{"formula": "zinc-blende GaAs", "sg": "F-43m", "case": "N on As's site next to Si on As's site, charge -1, Cs symmetry", "xc": "r2SCAN meta-GGA", "average N–Ga bond length (4 bonds of the defect N, 64-site supercell, single k-point) [Å]": 2.085, "average Si–Ga bond length (4 bonds of the defect Si, 64-site supercell, single k-point) [Å]": 2.393, "net spin magnetic moment [μ_B]": 0}